First-principles data

- Cp2MoH2/purge/HCOOH/purge sequence for thermal ALD of Mo on Mo(321), doses: 10 Pa for 2 s then 100 Pa for 10 s, with 5 s purges: a mean-field microkinetic model on r2SCAN+rVV10//rev-vdW-DF2 (worse than guessing on published processes) (remark: this model missed its lab check; every site acts as a step edge in the model; the precursor already loosens a ligand as it lands; the model has no sink for the precursor's carbon, so any that stays limits growth; saturation is unsure, as dense layers rebuild the surface; no growth of Mo, with solid C favoured; that may be false, as this functional puts deposition too far uphill) net Mo growth per cycle (100 °C) 0.00 atoms/nm², net Mo growth per cycle (200 °C) 0.00 atoms/nm², net Mo growth per cycle (300 °C) 0.00 atoms/nm²